1. MoReS2Se2 [P1], neutral S interstitial, 24-atom cell, from the pure elements: PBE+D3(BJ) (remark: doubtful: the cells may differ in a second way, such as a distortion that only some of them made, so their differences needn't come from the stated change) formation energy E_f 2.39 eV
2. ThRhAl [P31m], neutral vacancy on the Rh sublattice (next to 6 Al and 3 Th), 27-atom cell, from the pure elements: PET-MAD-S 1.6 (machine-learned potential) formation energy E_f 3.30 eV